Computed values

## TaMoO5 (C2/c, monoclinic)
r2SCAN+U results
incompressibility: 206 GPa

## RhZr4Te8 (P-3m1)
r²SCAN results
incompressibility: 49 GPa